First-principles data

| formula | symmetry | system | functional | remark | ionization energy [eV] |
|---|---|---|---|---|---|
| TiMo2S5Se | Cm | 2D sheet, 1 layer | rVV10 | doubtful | 6.04 |
| InNiO3(001) | Pnma | 5.1 Å film | PBEsol | - | 5.77 |
| SrI2 (strontium iodide) | Pbca | (010)-oriented surface, 7.6 Å film | PBEsol | - | 6.34 |
| GaAl2As3(100) | Pmn21 | 4.0 Å film | PBEsol | - | 5.53 |
| Ruddlesden-Popper Ba2ZrO4(100) | - | 4.2 Å film | r2SCAN | - | 3.99 |
| Fr2NaFeCl6(110) | Fm-3m | 11.0 Å film | optPBE-vdW | - | 6.12 |
| YScO4(010) | Cm | 5.3 Å film | HISS | - | 5.48 |
| Mg2NiBr6 | C2/m | 2D sheet, 2 layers | r2SCAN+D3(BJ) | - | 7.02 |
| IrAlF6 | R-3 | (10-10) surface, 7.1 Å film | r2SCAN+rVV10 | - | 7.20 |
| Sr2ZnPAs | P21/m | (100) surface, 21.1 Å film | HSE06 | - | 3.36 |
| BaH2TeO2F4(100) | Pmn21 | 4.1 Å film | PBEsol | - | 6.84 |
| Mo5S6Se4 | Cm | 2D sheet, 1 layer | optB88-vdW | - | 5.94 |